| formula | symmetry | case | theory | result |
|---|---|---|---|---|
| cubic AlW₃ | Pm3̄n | - | DFT (LDA) | density of states within about 0.2 eV of the Fermi level 0.404 states/eV per atom |
| orthorhombic Sn₂CuAu | Pnnm | +2% axial strain along [001] at fixed cross-section | DFT-PBE | density of states within about 0.2 eV of the Fermi level 0.341 states/eV per atom; energy relative to the unstrained cell 2.545 meV/atom; uniaxial stress, positive in tension 2.072 GPa |